clean 2×1-reconstructed Si(001) surface, gain peak (mostly the symmetric Si-H stretch of SiH3 bonded to Ge) in the infrared difference spectrum (after less before, reacting groups only, field normal to the surface, 20 cm-1 line width) of the step SiH4(g) → SiH3* + H* (at neighbouring atoms of two dimers in one row (bare Si and bare Ge)), 2.4 nm² cell / r2SCAN+rVV10 (remark: the product may have lower forms) / harm. freq. 2208 cm⁻¹